First-principles data

LiSbO3 [R-3], on the lattice of LiBiO3; HSE06@PBE; calculated bandgap energy 3.85 eV
Ni2CdO4 [Fd-3m, No. 227], FM ordering; DFT-HSE06; calculated bandgap energy 0.00 eV